Computed values

Crystal & Symmetry & Case & Theory & Result & expt. \\
\hline
Te$_{2}$W & Pa$\bar{3}$ & no spin & r²SCAN+rVV10 & calculated density 9.95 g/cc; cohesive energy per atom 4.06 eV atom⁻¹; total DOS at the Fermi energy 1.37 per eV per atom & Te2W (Pmn21): density 9.4 g/cm³ \\
PuS & R$\bar{3}$m & - & r2SCAN & calculated density 10.34 g/cc; cohesive energy per atom 5.28 eV atom⁻¹; total DOS at the Fermi energy 0.448 per eV per atom & PuS (Fm-3m): density 10.61 g/cm³ (x-ray) \\
Na2CoS2 & P-4m2 & - & r2SCAN & calculated density 2.97 g/cc; signed distance to the hull of all other phases (positive above) 85 meV/atom; cohesive energy per atom 3.46 eV atom⁻¹ & - \\
BeSiZr & P$\bar{6}$m2 & - & PBE & calculated density 4.87 g/cc; signed distance to the hull of all other phases (positive above) -96 meV/atom; cohesive energy per atom 5.58 eV atom⁻¹; total DOS at the Fermi energy 0.11 per eV per atom & BeSiZr (filled NiAs type, P63/mmc): density 4.95 g/cm³ (X-ray diffraction) \\
Li$_{2}$ScTl & F$\bar{4}$3m & - & r2SCAN & calculated density 5.59 g/cc; signed distance to the hull of all other phases (positive above) 20 meV/atom; cohesive energy per atom 2.58 eV atom⁻¹; total DOS at the Fermi energy 0.07 per eV per atom & - \\
tetragonal BiBrO & - & - & optB86b-vdW & calculated density 7.98 g/cc; signed distance to the hull of all other phases (positive above) -92 meV/atom & density 8.08 g/cm³ (tetragonal, 298 K) \\
CoK$_{2}$O$_{4}$Zr & I$\bar{4}$ & - & r²SCAN+U & calculated density 3.58 g/cc; signed distance to the hull of all other phases (positive above) 56 meV/atom & - \\
F$_{7}$RbW & P6$_{3}$mc & - & PBE & calculated density 2.65 g/cc; signed distance to the hull of all other phases (positive above) 17 meV/atom; cohesive energy per atom 4.70 eV atom⁻¹ & - \\
B$_{5}$FeZr$_{3}$ & Amm2 & - & PBE & calculated density 6.34 g/cc; signed distance to the hull of all other phases (positive above) 171 meV/atom; cohesive energy per atom 6.81 eV atom⁻¹; total DOS at the Fermi energy 0.45 per eV per atom & - \\
Mn2O(AsO4) & C2/c & - & r²SCAN+U & calculated density 4.43 g/cc; signed distance to the hull of all other phases (positive above) 34 meV/atom & - \\
BiCsNa$_{2}$ & Fm$\bar{3}$m & - & r²SCAN+rVV10 & calculated density 4.79 g/cc; signed distance to the hull of all other phases (positive above) 31 meV/atom; cohesive energy per atom 1.88 eV atom⁻¹ & - \\
TlCuZrSe3 & Cmcm & - & PBE & calculated density 6.71 g/cc; signed distance to the hull of all other phases (positive above) -14 meV/atom; cohesive energy per atom 4.15 eV atom⁻¹ & - \\
BaF$_{6}$Th & P$\bar{6}$m2 & - & r2SCAN & calculated density 6.67 g/cc; signed distance to the hull of all other phases (positive above) 88 meV/atom; cohesive energy per atom 5.95 eV atom⁻¹ & BaF6Th (phase not stated): density 6.7 g/cm³ \\
BaPdAgPb2 & Cmce & no spin & r2SCAN & calculated density 9.32 g/cc; cohesive energy per atom 3.40 eV atom⁻¹; total DOS at the Fermi energy 0.50 per eV per atom & - \\
LiBeSb & P63mc & - & r²SCAN+rVV10 & calculated density 4.54 g/cc; signed distance to the hull of all other phases (positive above) 14 meV/atom; cohesive energy per atom 3.09 eV atom⁻¹ & - \\
AuCs$_{2}$Ge$_{4}$Rb & Pmn2$_{1}$ & - & r²SCAN+rVV10 & calculated density 5.06 g/cc; signed distance to the hull of all other phases (positive above) 1 meV/atom; cohesive energy per atom 3.13 eV atom⁻¹ & - \\
Sc2MgAl & Cmcm & - & r2SCAN & calculated density 2.80 g/cc; cohesive energy per atom 3.63 eV atom⁻¹; total DOS at the Fermi energy 0.701 per eV per atom & - \\
Co$_{4}$K$_{3}$O$_{8}$Sr & P$\bar{4}$ & - & r²SCAN+U & calculated density 4.07 g/cc & - \\
Mg$_{2}$PbPd$_{3}$Zn$_{2}$ & P6$_{3}$/mmc & no spin & r2SCAN & calculated density 8.19 g/cc; cohesive energy per atom 3.08 eV atom⁻¹; total DOS at the Fermi energy 0.36 per eV per atom & - \\
Br$_{3}$RbSr & R$\bar{3}$c & - & r2SCAN & calculated density 3.43 g/cc; cohesive energy per atom 3.55 eV atom⁻¹ & - \\
ThCdTl2 & P4/mmm & - & r2SCAN & calculated density 11.61 g/cc; signed distance to the hull of all other phases (positive above) 0 meV/atom; cohesive energy per atom 3.01 eV atom⁻¹; total DOS at the Fermi energy 0.47 per eV per atom & - \\
Al$_{2}$B$_{3}$Cu$_{5}$S$_{10}$ & C2 & - & PBE & calculated density 3.76 g/cc; signed distance to the hull of all other phases (positive above) 28 meV/atom; cohesive energy per atom 4.20 eV atom⁻¹ & - \\
Rh2CuSi & Fm-3m & - & r2SCAN & calculated density 9.92 g/cc; signed distance to the hull of all other phases (positive above) -13 meV/atom; cohesive energy per atom 5.44 eV atom⁻¹; total DOS at the Fermi energy 0.34 per eV per atom & - \\
LuMgTl & P$\bar{6}$2m & - & r2SCAN & calculated density 9.27 g/cc; signed distance to the hull of all other phases (positive above) -106 meV/atom; cohesive energy per atom 3.05 eV atom⁻¹; total DOS at the Fermi energy 0.11 per eV per atom & - \\